ZnPd2Hf (Pmmn) by DFT-r2SCAN -> principal component of the electric field gradient at the hafnium site 4.16 ×10²¹ V/m², electric field gradient asymmetry η at the hafnium nucleus 0.47, magnitude of e²qQ/h at the Hf site 339 MHz, highest-frequency Hf NQR line 71.0 MHz, principal component of the electric field gradient at the palladium site 2.36 ×10²¹ V/m², electric field gradient asymmetry η at the palladium nucleus 0.82